Computed values

According to DFT (r2SCAN), interstitial H in theta-Al2O3 (C2/m) (charge -1, Cs symmetry, atom: the defect's H, with 2 Al as neighbours) has an Al–H–Al bond angle of 106 °.
At the DFT-PBEsol level, randomly placed Mg atoms on Al sites in NiAl (Pm-3m) (11.8 per 100 lattice sites, or 24% of the Al sites) shows a density of states at the Fermi level of 0.47 states/(eV atom).
At the PBE0-D3(BJ)/SMD//B3LYP-D4 level, the oxidative attack of aqueous H2O2, together with HF, on the Ge–Si bond of the SiGe model cluster Ge(SiH3)2(OH)-SiH3 (3 extra explicit H2O, preassociated etchant at 1 mol/L, multistep oxidation) (remark: this method missed its lab check; the change with temperature is unreliable; ωB97M-V's barriers for Ge and SiGe are far above those from measured etch rates) shows a lg(k/s⁻¹) per bond from Eyring theory at 80 °C and c(preassociated etchant) = 1 mol/L of 0.0.
At the r²SCAN+rVV10 level, a lone F adatom on bare wurtzite ZnO(10-10) (remark: may depend on the cell and k-mesh) shows a nearest-neighbor Zn distance at the lowest-energy site of 1.99 angstrom, an adsorption height at the most stable site, measured from the clean surface's topmost atom of 1.36 angstrom, a Bader charge at the lowest-energy site of -0.76 e and an abs(μ_spin) on the adatom (Hirshfeld, lowest site) of 0.00 Bohr magnetons.
According to ωB97M-V//r²SCAN+rVV10, the etch step (*Ge)2(*GeH)Ge(SH) + H2O(g) → (*Ge)2Ge(OH)(SH) + *GeH2 (H2O breaking the Ge-Ge dimer bond) on Ge(100)-(2×1):H,SH in which every dimer carries one SH and one H and every SH sits on the same side of the row (the site Ge atom begins bonded to S at 2.26 Å and to Ge at 2.45, 2.46, 2.50 Å, 1.28 nm² lateral cell) (remark: not checked against measurements) has an adsorption energy of the unreacted molecule (negative = exothermic) of -0.36 eV and a reaction energy relative to the separated reactants of -0.15 eV.
According to r²SCAN on r²SCAN+rVV10 geometries, a Cl atom (bonded to Zr; accepting an H bond from O; one of 4 alike) of intact adsorbed ZrCl4 on AlN(0001) with 75% OH and 25% H2O on the top-layer Al sites (θ = 1.00 nm⁻²) (remark: the slab has an unscreened polarization field; the surface is metastable, as it has a lower form; partly dissociated, with a bond stretched by over 18%; a bond of the surface opens) has a Bader effective charge of chlorine in the ground state of -0.64 e, a Bader charge on Cl in the core-hole state, including the charge of the hole of 0.06 e, a gain in QTAIM electron population of the adsorbate due to the core hole (exaggerates the charge transfer) of 0.17 and a range (max − min) of Cl 2p3/2 shifts over like atoms in the initial-state approximation of 0.38 eV.
At the r²SCAN with semicore states level, an O atom (bonded to 2 In, 1 Ga and 1 Zn at 1.90 to 2.26 Å) in amorphous In-Ga-Zn oxide (In:Ga:Zn = 3:2:1) (defect-free, quenched sample 8) (remark: such values missed their lab check; a learned potential made the glass) shows a ¹⁷O NMR quadrupolar coupling parameter C_Q of 1.69 MHz.
At the RPBE//rev-vdW-DF2 level, AlCl3(ads) on (Al,Rh)-terminated RhAl(110) with Cl preadsorbed at 5.9 nm⁻² (1.01 nm² surface supercell) (remark: the same calculation in rev-vdW-DF2 missed its lab check on clean surfaces; an adsorbed state may be short-lived; it may split as it lands) shows a ΔE_ads relative to the clean surface (positive = weaker adsorption) of 1.46 eV.
At the PBE0-D3(BJ)//ωB97X-D3(BJ) level, gaseous Te(NH2)(NHtBu) (name: amido(tert-butylamido)tellurium) (remark: not checked against measurements) shows an ionization energy without geometry relaxation of 7.90 eV, an EA_ad of 0.33 eV and a VDE (anion) of 1.57 eV.
According to PBEsol on r²SCAN geometries, Au diffusion via vacancies in cubic AlOs (Pm-3m, no. 221) (substitutional on the Al site, paired with V_Al) (remark: not checked against measurements; a lower, disordered structure isn't counted; in the lowest pair an atom of Os has filled the Al vacancy and left its own site empty) has a binding energy of the solute–vacancy pair (positive values mean binding) of 0.60 eV.
According to PBEsol on HSE06 geometries, a defect pair of a Mn atom occupying a Ga lattice site and Li in an interstitial position (Mn_{Ga}–Li_{i}) in hexagonal gallium nitride (charge 0, spin 5/2, about Cs symmetry, nucleus: Ga with 4 N at 1.92 to 1.96 Å, 3.18 Å from the atom with the most spin, mean of 2 alike) has a ⁶⁹Ga quadrupolar coupling constant CQ of -8.94 MHz and a spin density integrated over the atom's Voronoi cell of 0.014 electrons.
At the B2GP-PLYP-D3(BJ)//ωB97X-D3(BJ) level, the gas-phase dissociation GaCl2(hmds) → GaCl(hmds) + Cl (hmds: bis(trimethylsilyl)amido) (remark: not checked against measurements) shows a bond dissociation energy (BDE) at 0 K of 4.31 eV.